Calculated properties

Formula; Symmetry; System; Method; Remark; Highest-frequency Γ mode without LO–TO splitting [cm-1]
monoclinic intermetallic Mo3CuAl2; P2/m, No. 10; -; EAM (force field); without LO-TO splitting; 275
Ca2FeO2F2; I4/mmm; -; HSE06; without LO-TO splitting; 586
hexagonal Br2HY; P6_3/mmc, No. 194; under biaxial strain of +2.4% in the (0001) plane; HSE06+D3; without LO-TO splitting; 1026
tetragonal yttrium manganese silicide YMnSi; P4/nmm, No. 129; -; PBEsol; without LO-TO splitting; 365
Co2Si; Fm-3m; +2% biaxial strain in the (001) plane; r2SCAN; without LO-TO splitting; 419
tetragonal intermetallic La2EuCaMg2; I4/mmm, No. 139; -; MACE-MPA-0 (machine-learned potential); without LO-TO splitting; 188
orthorhombic barium aluminum silicide Ba2AlSi; Amm2, No. 38; -; PBEsol; without LO-TO splitting; 334
orthorhombic Al4BaS4Se4Sr; C222, No. 21; at 6 gigapascals; r2SCAN; without LO-TO splitting; 516